First-principles data

Within r²SCAN, delafossite copper gallium oxide (10-10) (t_film = 6.9 Å) is found to have a nearest-neighbor distance averaged over all atoms of 1.842 Å, a film thickness measured between the outermost atomic centers of 6.123 Å and a closest atom–atom distance of 1.712 Å. Within r²SCAN, the (10-10) surface of Sc2CoAl3 intermetallic [P63/mmc, #194] (t_film = 13.6 Å) is found to have a nearest-neighbor distance averaged over all atoms of 2.667 Å, a film thickness measured between the outermost atomic centers of 12.35 Å and a closest atom–atom distance of 2.482 Å. A (110) slab of Y3Au2Zn intermetallic (approximately 13 Å thick, with Ag on the outermost Au sites) was studied in GGA-PBEsol, where its nearest-neighbor distance averaged over all atoms equals 2.983 Å, its thickness between the outermost atoms equals 10.08 Å and its distance from a substituted site to the nearest host atom in the film equals 2.978 Å. The (110) surface of Ru4CoAl5 intermetallic [P4/mmm, #123] (t_film = 8.3 Å) was studied in r²SCAN, where its nearest-neighbor distance averaged over all atoms equals 2.528 Å, its film thickness measured between the outermost atomic centers equals 6.311 Å and its closest atom–atom distance equals 2.395 Å.